Simulation summary

When Se substituting for S (site 1 of 3) in Ga4TeS3 (Cm) (1 in 12) is calculated with HSE06+D3(BJ), the theoretical widest gap near the Fermi level is 1.875 eV and the theoretical gap between filled and empty levels is 1.875 eV. When Br incorporated on the N sublattice in Co<sub>3</sub>N (P6<sub>3</sub>22, no. 182) (substitution level 1/6) is calculated with SCAN+rVV10, the density of states within about 0.4 eV of the Fermi level is 0.750 states/eV per atom, the spin polarisation near the Fermi level is -40.76 %, the net spin moment of the cell is 25.11 μB and the largest spin moment on one atom is 1.616 μB. We ran HSE06 on Mn<sub>4</sub>Co<sub>3</sub>Ni (P4/mmm, no. 123) (remark: doubtful: it includes the strain energy of another functional's geometry) and found that its formation energy is -0.1 eV/atom. We ran PET-OMat-S+D3(BJ) (machine-learned potential) on MgZn<sub>2</sub>Cd<sub>2</sub>HgTe<sub>6</sub> (Cm, no. 8) and found that its shear modulus (Hill average) is 14.56 GPa, its Young's modulus (Hill average) is 39.10 GPa, its highest zone-centre vibration of the computed cell is 264.3 cm⁻¹, its energy of mixing from Mg3Cd2HgTe6 and Zn3Cd2HgTe6 in the Cm structure is 3.763 meV/atom, its Poisson's ratio (Hill average) is 0.343 and its longitudinal speed of sound in a polycrystal is 3.245 km/s. When neutral antisite In on the Ti sublattice (14-fold site) in Ti<sub>5</sub>InGa<sub>2</sub> (I4/mcm, no. 140) (32-atom cell, chemical potentials of the pure elements) is calculated with r2SCAN, the formation energy is 0.5 eV. We ran r2SCAN+D3(BJ)-ATM on the (110) surface of Mg2GeSiN4 (Pmn21) (8.4 Å film) and found that its surface energy is 1.9 J/m2. When Al substituting for Ge (site 2 of 2) in SnGe2SiSe8 (P2) (1 in 8) is calculated with r2SCAN, the lattice constant a is 5.923 Å, the lattice constant b is 9.751 Å, the lattice constant c is 5.945 Å, the mean distance from the doped site to its 4 nearest neighbours is 2.390 Å and the change in volume per atom is -0.908 %. We ran PBEsol on the LaZr<sub>2</sub>Ir<sub>2</sub> (100) surface (I4/mmm, no. 139) (film 6.8 angstroms in thickness) and found that its surface energy is 1.8 J/m2. When La incorporated on the Y sublattice (next to 3 N) in Y<sub>8</sub>CN<sub>3</sub> (R-3m, no. 166) (substitution level 1/32) is calculated with PBEsol, the substitution energy is 0.5 eV. When a neutral vacant Sr site in Sr<sub>2</sub>Pd<sub>3</sub>AgBi<sub>4</sub> (P-4m2, no. 115) (30-atom cell, chemical potentials of the pure elements) is calculated with MACE-MPA-0 (machine-learned potential), the formation energy is 2.9 eV. We ran HSE06 on the neutral Ag self-interstitial in LiAgCl<sub>2</sub> (P-4m2, no. 115) (32-site supercell) and found that its largest shift of a host atom is 2.402 Å. We ran SevenNet-0 (machine-learned potential) on MgZrPtAg (F-43m) and found that its lowest optical phonon at the zone centre (negative if imaginary) is 56.88 cm⁻¹. We ran HSE06 on the Mg<sub>2</sub>HgZn<sub>2</sub>Te<sub>5</sub> (100) surface (Imm2, no. 44) (film 4.4 angstroms in thickness) and found that its theoretical band gap is 3.0 eV. When Ca incorporated on the In sublattice in InGaZnO<sub>4</sub> (R3m, no. 160) (substitution level 1/4) is calculated with PBEsol, the substitution energy is -1.0 eV. We ran PBEsol on Cu incorporated on the Ni sublattice in V<sub>2</sub>NiSi<sub>2</sub> (C2/m, no. 12) (substitution level 1/6) and found that its substitution energy is 1.0 eV. We ran PBEsol on Bi incorporated on the Ba sublattice in Ba<sub>2</sub>LaTaO<sub>6</sub> (R-3, no. 148) (substitution level 1/6) and found that its net spin moment of the cell is 1 μB and its largest spin moment on one atom is 0.235 μB. We ran HSE03+SOC on the Pt<sub>4</sub>CuSn (100) surface (C2/m, no. 12) (film 6.6 angstroms in thickness) and found that its density of states within about 0.2 eV of the Fermi level is 0.503 states/eV per atom. We ran LDA on neutral antisite Pb on the Te sublattice (site 4 of 7) in Pb<sub>3</sub>CdSn<sub>3</sub>Te<sub>7</sub> (P1, no. 1) (28-site supercell) and found that its theoretical gap between filled and empty levels is 0.000 eV. When a neutral vacant Ag site (site 2 of 3) in Ca<sub>2</sub>Ag<sub>4</sub>Zn<sub>3</sub>Al (P-4m2, no. 115) (30-site supercell) is calculated with r2SCAN, the mean outward shift of the defect site's first shell of neighbours is -0.066 Å and the largest shift of a host atom is 0.160 Å. We ran r2SCAN on the SrMg<sub>2</sub>SnSi (100) surface (I4mm, no. 107) (film 9.2 angstroms in thickness) and found that its surface energy is 0.9 J/m2. We ran r2SCAN on W incorporated on the vanadium sublattice in Ti<sub>2</sub>V<sub>2</sub>GeSi (P4mm, no. 99) (substitution level 1/8) and found that its lattice constant c is 6.992 Å, its mean distance from the doped site to its 8 nearest neighbours is 2.574 Å and its change in volume per atom is 0.753 %. We ran AM05 on NbCo<sub>5</sub> (F-43m, no. 216) and found that its density of states within about 0.4 eV of the Fermi level is 1.454 states/eV per atom, its spin polarisation near the Fermi level is -61.60 % and its largest spin moment on one atom is 1.581 μB. When ZnCd<sub>5</sub>Se<sub>3</sub>Te<sub>2</sub>S (Pm, no. 6) is calculated with PBEsol, the transverse speed of sound in a polycrystal is 1.704 km/s and the elastic Debye temperature is 186.9 K. When Hf<sub>2</sub>Te<sub>3</sub> (R-3, no. 148) is calculated with HSEsol, the density of states within about 0.4 eV of the Fermi level is 0.363 states/eV per atom. We ran HSE06 on the Ta<sub>3</sub>WRu<sub>2</sub> (101) surface (P4/mmm, no. 123) (film 6.0 angstroms in thickness) (remark: doubtful: it includes the strain energy of another functional's geometry) and found that its surface energy is 3.4 J/m2. We ran PBEsol on scheelite LuNbO4 (I41/a) (remark: without LO-TO splitting) and found that its highest zone-center phonon is 782 cm-1. We ran TM on Mo incorporated on the Ta sublattice in 2H-TaS<sub>2</sub> (substitution level 1/8) (remark: doubtful: it includes the strain energy of another functional's geometry) and found that its substitution energy is 0.6 eV. When the (100) surface of CaAlSiN3 (P21) (9.8 Å film) is calculated with r2SCAN+D3(BJ), the surface energy is 1.9 J/m2. When BaAu<sub>3</sub>Si (I4mm, no. 107) is calculated with MS1, the density of states within about 0.4 eV of the Fermi level is 0.405 states/eV per atom. When Bi substituting for Pd (11-fold site) in Pd2Ge (P31m) (1 in 18) is calculated with r2SCAN, the substitution energy is 2.2 eV. We ran HSE06+D3(BJ) on ZrSnS<sub>2</sub>Te<sub>2</sub> (Pm, no. 6) (remark: doubtful: it includes the strain energy of another functional's geometry) and found that its formation energy is -0.8 eV/atom. We ran r2SCAN on In<sub>2</sub>AlPSbAs (Pm, no. 6) and found that its formation energy is -0.4 eV/atom.